SrRuHgH6 (space group No. 160) / r2SCAN+D3(BJ)+SOC (remark: doubtful) / electron effective mass m*: 1.99 mₑ